Computed values

[DFT (PBEsol)] TiNbGe2Si2 (space group C2, No. 5): average DOS within approximately ±0.2 eV of the Fermi level = 0.280 states/eV per atom
[DFT (PBEsol)] Li, (110) film, about 11 Å thick, with Mg for the outermost Li: average DOS within approximately ±0.2 eV of the Fermi level = 0.541 states/eV per atom
[DFT (PBEsol)] TaSiC2(11-20) (space group P3m1, No. 156), 4.8 Å film: average DOS within approximately ±0.2 eV of the Fermi level = 0.288 states/eV per atom
[DFT (r2SCAN)] B20 CrSi: average DOS within approximately ±0.2 eV of the Fermi level = 0.965 states/eV per atom
[PBEsol+D3] K, (110) film, about 11 Å thick: average DOS within approximately ±0.2 eV of the Fermi level = 0.889 states/eV per atom
[DFT (r2SCAN)] Li4NiPdAs4 (space group C2/m): average DOS within approximately ±0.2 eV of the Fermi level = 0.172 states/eV per atom
[DFT (PBE)] Ta2NbGe3Si3(001) (space group C2, No. 5), 20.0 Å film: average DOS within approximately ±0.2 eV of the Fermi level = 0.487 states/eV per atom
[DFT (r2SCAN)] BaPd2SbBi(010) (space group Pmm2, No. 25), 7.3 Å film: average DOS within approximately ±0.2 eV of the Fermi level = 0.736 states/eV per atom